Crystal	Space group	Case	Theory	Remark	Result
La2Fe2Al2C	C2/m	(010) surface, d_slab = 4.2 Å	BEEF-vdW	-	electronic DOS in a window of about ±0.2 eV centered on the Fermi energy 0.796 states/eV per atom
SrAg2In5	-	thin (010)-oriented layer, ~12 Å thick, indexed on the ordered crystal's axes, outermost In replaced by Tl	HSE06	-	WF 3.8 eV
ordered PdSe0.5S1.5	P2_1	-	r2SCAN+rVV10	doubtful: it includes the strain energy of another functional's geometry	enthalpy of formation -0.4 eV/atom
Pd2NiAu	R-3m	(11-20) surface, d_slab = 6.9 Å	HSE06	doubtful: the cells may be in different spin or electronic states, so their differences needn't come from the stated change	magnetic moment 0.5 μB per atom
Sc2IrPt	P4/mmm	-	r2SCAN	-	Fermi-surface average of v_F 6.590 10⁵ m/s
K2FeGeTe4	I-42m	neutral V_{K} defect, supercell of 32 atoms	PBEsol+SOC	doubtful: the moment doesn't fit the electron count, so bands are partly filled on this k-mesh	net magnetic moment of the simulation cell (spin only) 16.66 Bohr magnetons; largest single-site spin moment (m_max) 3.278 Bohr magnetons; largest absolute orbital contribution to an atom's magnetic moment 0.110 Bohr magnetons
Hf6InN	R-3	-	r2SCAN	-	V/N 20 Å³/atom
Ti3AgS6	R-3	(11-20) surface, d_slab = 8.8 Å	r2SCAN+D3(BJ)-ATM	-	E_surf 0.7 J/m^2